{"formula": "RhSi (rhodium silicide)", "sg": "Pnma", "case": "randomly distributed Rh vacancies, 6% of Rh sites, equivalent to 3.0 per 100 total lattice sites", "xc": "DFT-PBEsol", "shortest distance from Rh to the nearest Rh [Å]": 2.82, "shortest distance from Rh to the nearest Si [Å]": 2.33, "shortest distance from Si to the nearest Si [Å]": 2.50}
{"formula": "intermetallic RhAl", "sg": "Pm-3m", "case": "aluminum atoms randomly occupying rhodium lattice sites, 6% of Rh sites, equivalent to 2.8 per 100 total lattice sites", "xc": "DFT-PBEsol", "shortest distance from Rh to the nearest Rh [Å]": 2.94, "shortest distance from Rh to the nearest Al [Å]": 2.51, "shortest distance from Al to the nearest Al [Å]": 2.61}